[TASK] O vacancy decorated with 2 H atoms near the amorphous HfO2/amorphous SiO2 interface, distance from interface 1 into the amorphous HfO2: 5.5 Å (remark: one site in one model; the passivant doesn't stay bonded at the defect; the same calculation in HSE06 missed its lab check): Fermi level above the amorphous HfO2 VBM at which charge states +4 and +2 have equal formation energy = 2.39 eV